First-principles data

non-defective Si–O linkage near the a-SiO2/a-InGaZnO4 heterointerface (model 2), 2.1 Å into the amorphous SiO2 from interface 1, total charge 0, reaction: Si-O + a free H atom → Si• + H-O
functional: HISS
remark: one path at one site in one model; an end point may not be fully relaxed; the path dips below its end; not checked against measurements
energy of the final state relative to the neutral site alone and a free H atom: 0.56 eV

oxygen vacancy (V_O) in the vicinity of the Si4O5N2/Si(001) interface, 4.7 Å into the amorphous Si4O5N2 from interface 1, total charge 0, reaction: among the atoms of Si-Si + a free H atom, a step that forms Si-H
functional: HISS
remark: one path at one site in one model; not checked against measurements
energy of the final state relative to the neutral site alone and a free H atom: -3.33 eV